Simulation summary

EAM (force field) predicts that Al2AgNi (space group #160) has a lowest optical-branch frequency at the BZ center (negative for an imaginary mode) of 73.44 cm^-1.
r2SCAN meta-GGA predicts that ordered Cd0.5Hg0.5S (space group #160) (at 1.5 GPa) has a lowest optical-branch frequency at the BZ center (negative for an imaginary mode) of 18.38 cm^-1.
DFT (PBEsol) gives AlGaInAs3 (space group #186) a lowest optical-branch frequency at the BZ center (negative for an imaginary mode) of 30.12 cm^-1.
DFT (PBEsol) predicts that AlYN2 (space group #156) has a lowest optical-branch frequency at the BZ center (negative for an imaginary mode) of 169.9 cm^-1, a mean electronic dielectric constant ε_∞ of 6.255, a lattice thermal conductivity at 300 K, averaged over x, y and z of 22.61 W/(m K), a 300 K lattice thermal conductivity (LTC) transverse to the c axis of 24.16 W/(m K), a c-axis component of the lattice thermal conductivity tensor at 300 K of 19.52 W/(m K) and an isotropic average of the lattice thermal conductivity tensor at 300 K in the absence of isotopic disorder of 22.62 W/(m K).
DFT (PBEsol) predicts that Lu3LaO6 (space group #146) (on the lattice of LaY3O6) has a lowest optical-branch frequency at the BZ center (negative for an imaginary mode) of 96.99 cm^-1, a mean electronic dielectric constant ε_∞ of 4.440, an isotropically averaged refractive index n(λ → ∞) of 2.107 and an extraordinary minus ordinary refractive index of -0.061.
r2SCAN meta-GGA gives HfGe2 (space group #63) (-0.75% biaxial strain in the (001) plane) a lowest optical-branch frequency at the BZ center (negative for an imaginary mode) of 74.61 cm^-1.
DFT (PBEsol) predicts that Lu2NO (space group R-3m) has a lowest optical-branch frequency at the BZ center (negative for an imaginary mode) of 119.0 cm^-1, a 300 K lattice-scattering resistivity in the basal plane of 11.05 μΩ·cm, a 300 K lattice-scattering resistivity along c of 13.06 μΩ·cm, a λ_ep of 0.383 and a mean free path l_e of conduction electrons at 300 K of 10.51 nm.
AM05 predicts that chalcopyrite SnZnN2 has a lowest optical-branch frequency at the BZ center (negative for an imaginary mode) of 141.0 cm^-1.
r2SCAN meta-GGA gives Pb2CdS3 (space group #71) a lowest optical-branch frequency at the BZ center (negative for an imaginary mode) of -38.86 cm^-1, a mean electronic dielectric constant ε_∞ of 11.53 and an isotropically averaged refractive index n(λ → ∞) of 3.396.
DFT (PBEsol) gives InMgLiO3 (space group #44) a lowest optical-branch frequency at the BZ center (negative for an imaginary mode) of 170.3 cm^-1, a mean electronic dielectric constant ε_∞ of 3.976, a lattice thermal conductivity at 300 K, averaged over x, y and z of 7.729 W/(m K), an isotropic average of the lattice thermal conductivity tensor at 300 K in the absence of isotopic disorder of 7.747 W/(m K) and an isotropically averaged refractive index n(λ → ∞) of 1.994.
DFT (PBEsol) predicts that Ga2MgSiN4 (space group #121) (+1.5% biaxial strain in the (001) plane) has a lowest optical-branch frequency at the BZ center (negative for an imaginary mode) of 202.8 cm^-1, a lattice thermal conductivity at 300 K, averaged over x, y and z of 67.84 W/(m K), a 300 K lattice thermal conductivity (LTC) transverse to the c axis of 70.36 W/(m K), a c-axis component of the lattice thermal conductivity tensor at 300 K of 62.79 W/(m K) and an isotropic average of the lattice thermal conductivity tensor at 300 K in the absence of isotopic disorder of 71.81 W/(m K).
r2SCAN meta-GGA gives InRb3P2 (space group #72) (on the lattice of K3InP2) a lowest optical-branch frequency at the BZ center (negative for an imaginary mode) of 49.80 cm^-1.
PET-MAD-S 1.6 (machine-learned potential) gives RhNaS2 (space group #166) a lowest optical-branch frequency at the BZ center (negative for an imaginary mode) of 140.6 cm^-1, a lattice thermal conductivity at 300 K, averaged over x, y and z of 10.89 W/(m K), a 300 K lattice thermal conductivity (LTC) transverse to the c axis of 14.46 W/(m K), a c-axis component of the lattice thermal conductivity tensor at 300 K of 3.750 W/(m K) and an isotropic average of the lattice thermal conductivity tensor at 300 K in the absence of isotopic disorder of 10.93 W/(m K).
EAM (force field) predicts that Ag5Ti (space group #123) has a lowest optical-branch frequency at the BZ center (negative for an imaginary mode) of 55.04 cm^-1.
r²SCAN+rVV10 predicts that Sn3O4 (space group #14) (+3.6% biaxial strain in the (100) plane) has a lowest optical-branch frequency at the BZ center (negative for an imaginary mode) of 76.53 cm^-1.
r2SCAN meta-GGA predicts that EuOH (space group #166) has a lowest optical-branch frequency at the BZ center (negative for an imaginary mode) of 101.9 cm^-1.
r2SCAN meta-GGA gives SnGaV4C2 (space group #187) (on the lattice of V4GaGeC2) a lowest optical-branch frequency at the BZ center (negative for an imaginary mode) of 100.7 cm^-1.
HISS gives CsBiIn2Br6 (space group R3) a lowest optical-branch frequency at the BZ center (negative for an imaginary mode) of 26.66 cm^-1.
optPBE-vdW predicts that EuAg2Si2 (space group I4/mmm) has a lowest optical-branch frequency at the BZ center (negative for an imaginary mode) of 88.32 cm^-1.
PET-MAD-S 1.6 (machine-learned potential) gives Ga2AgZr (space group #123) (at 1.5 GPa) a lowest optical-branch frequency at the BZ center (negative for an imaginary mode) of 108.2 cm^-1.
DFT (PBEsol) predicts that AlCoIrTi (space group #216) (at 12 GPa) has a lowest optical-branch frequency at the BZ center (negative for an imaginary mode) of 205.6 cm^-1.
LC-ωPBE+SOC gives In2O3 (space group #194) (at 4 GPa) a lowest optical-branch frequency at the BZ center (negative for an imaginary mode) of 71.54 cm^-1.
HSE06 hybrid DFT gives Au2VNb (space group #123) (+1.5% biaxial strain in the (110) plane) a lowest optical-branch frequency at the BZ center (negative for an imaginary mode) of 65.96 cm^-1.
DFT-LDA predicts that CaCdSi (space group P4/nmm) has a lowest optical-branch frequency at the BZ center (negative for an imaginary mode) of 110.0 cm^-1.